Si, Bi migration by the vacancy mechanism, diamond-cubic, on Si's site, paired with a vacancy of Si, charge -1, unpaired electrons: 2; RPA+ on r²SCAN's orbitals (remark: If the spin changes on the way, to 0 unpaired electrons, the barrier in r2SCAN could be as low as 1.65 eV; If the spin changes on the way, to 0 unpaired electrons, the barrier in HSE06 could be as low as 1.52 eV; The program warned of lost_moment; this method missed its lab check); E_mig for diffusion in three dimensions: 1.81 eV
K2OsCOBr5(0 0 1) surface in Pnma, top layer O, then Br, C, Br, Br and 2 K, from the bulk band edges; r²SCAN+rVV10; electron affinity χ: 5.5 eV
olivine Mn2GeS4(0 1 0) surface, top layer MnGeS2, then S, from the bulk band edges; HSE06; electron affinity χ: 3.7 eV
ilmenite CoTiO3(10-14) surface, top layer O, then 2 O; r²SCAN+U; surface energy σ: 1.0 J/m^2
Ca2Bi2Se5 in P-3m1, interstitial Bi (Bi_i); r²SCAN+rVV10 with HSE06 band edges (remark: further charges may be stable); trap level E_t − E_v (+3/−1): 1.38 eV; trap depth E_c − E_t (+3/−1): 0.06 eV
Ba2MgGa2P4 in C2/m, La on Ba's site; r²SCAN with HSE06 band edges; trap level E_t − E_v (+1/0): 0.90 eV; trap depth E_c − E_t (+1/0): 0.01 eV
HfO2 in Pca21, interstitial P; HSE06; trap level E_t − E_v (−1/−3): 4.32 eV; trap depth E_c − E_t (−1/−3): 1.76 eV
MgP4(0 0 1) surface in P21/c, top layer a half layer of P, then 2 P, from the bulk band edges; r2SCAN; electron affinity χ: 4.7 eV